Simulation summary

When Cd_Pb in PbO2 [Pnma, orthorhombic] (1 in 8) is calculated with r²SCAN, the electronic density of states near the Fermi level (within about 0.4 eV) is 0.795 states/eV per atom.